Calculated properties

rhombohedral thallium pyrovanadate [R-3m] by r2SCAN+rVV10 → conduction-band effective mass 1.19 mₑ
rhombohedral manganese selenophosphate [R-3] by r2SCAN+rVV10 → conduction-band effective mass 1.08 mₑ
Zn3InGaS5 [R3m] by r2SCAN+rVV10 → conduction-band effective mass 0.83 mₑ
orthorhombic germanium(II) chloride [Pbcn] by r²SCAN → conduction-band effective mass 0.57 mₑ
rhombohedral C2H [R-3m] by r²SCAN → conduction-band effective mass 0.38 mₑ
orthorhombic germanium monoselenide [Pnma] by r2SCAN+D4 → conduction-band effective mass 0.27 mₑ
Cs2Sn2O3 [Pnma] by r2SCAN+rVV10 → conduction-band effective mass 1.85 mₑ
tetragonal AgCl5PdRb2 [P4/mmm] by r²SCAN → conduction-band effective mass 0.52 mₑ